Calculated properties

- m-zirconium dioxide, C atom occupying an O lattice site complexed with interstitial H, lowest formation energy configuration for each q: DD-r²SCAN (remark: not checked against measurements) trace of the relaxation volume tensor for q = +1, E$_{F}$ at the VBM 1.9 Å^3, Ω$_{rel}$ for q = +1 with E$_{F}$ at the conduction-band minimum 2.2 Å^3, formation energy shift per percent of tensile biaxial (001) strain, q = +1, at E$_{F}$ = E$_{V}$ -104 meV/%, linear coefficient of E$_{f}$(ε) for uniaxial stress in the [100] direction, ε > 0 in tension, charge state +1, ε$_{F}$ at the VBM -1 meV/%
- Al$_{3}$Ni (#62), Ni on the Al site, crystallographic Al site with multiplicity 4 and Wyckoff letter c: r2SCAN meta-GGA defect relaxation volume (192-site supercell) -3.7 Å^3, minimum interatomic distance between the defect atom and Al 2.52 Å, off-center displacement of the Ni defect atom 0.26 Å, Bader charge of the Ni defect atom -0.89 e
- silicon, interstitial Tc, lowest formation energy configuration for each q: r2SCAN meta-GGA trace of the relaxation volume tensor for q = +1, E$_{F}$ at the VBM 2.0 Å^3, Ω$_{rel}$ for q = +1 with E$_{F}$ at the conduction-band minimum -0.8 Å^3, formation energy shift per percent of tensile biaxial (001) strain, q = +1, at E$_{F}$ = E$_{V}$ -16 meV/%, linear coefficient of E$_{f}$(ε) for uniaxial stress in the [110] direction, ε > 0 in tension, charge state +1, ε$_{F}$ at the VBM -7 meV/%
- wurtzite ZnO (P63mc), interstitial N, in its lowest form at each charge: HSE06 hybrid DFT (remark: not checked against measurements) trace of the relaxation volume tensor for q = +1, E$_{F}$ at the VBM 15.1 Å^3, Ω$_{rel}$ for q = +1 with E$_{F}$ at the conduction-band minimum 17.7 Å^3, formation energy shift per percent of tensile biaxial (001) strain, q = +1, at E$_{F}$ = E$_{V}$ -162 meV/%, strain derivative of the defect formation energy for uniaxial stress along [100] (tensile strain positive), charge state +1, E$_{F}$ at the VBM, minimum over defect orientations -54 meV/%, strain coefficient of the formation energy (tension positive) for uniaxial loading along [100] with free lateral relaxation, most positive over orientations, charge +1, Fermi level at E$_{V}$ -29 meV/%